When bis(ethylcyclopentadienyl)ruthenium adsorbed on a full inhibitor layer of bis(dimethylamino)dimethylsilane (bound by SiMe2(NMe2)2 + H* → SiC4H12N* + C2H7N; 1.8 per nm²), less one molecule per cell, on amorphous Al2O3 with 7.2×10¹⁴ OH/cm² (cell footprint 1.11 nm², gas pressure set to 10 Pa) is calculated with transition-state theory on optB88-vdW//r2SCAN+rVV10 (remark: not checked against measurements; one patch of a glass that a learned potential made; the slab has a lower form; with estimated vibrations), the lg θeq for molecular adsorption at 250 °C, with no reactions considered is -1.4.
When bis(ethylcyclopentadienyl)ruthenium adsorbed on a full inhibitor layer of bis(dimethylamino)dimethylsilane (bound by SiMe2(NMe2)2 + H* → SiC4H12N* + C2H7N; 2.0 per nm²) on β-Si3N4(0001) with 6.0 OH and 6.0 NH per nm² (1.50 nm² cell, gas at 10 Pa) is calculated with transition-state theory on r2SCAN+rVV10 (remark: not checked against measurements; the slab has a lower form; with estimated vibrations), the lg θeq for molecular adsorption at 250 °C, with no reactions considered is -9.5.